Calculated properties

| formula | space group | theory | formation energy from the elements [eV atom⁻¹] |
|---|---|---|---|
| Mg-W-Pt compound MgWPt2 | P4/mmm | PBEsol | -0.51 |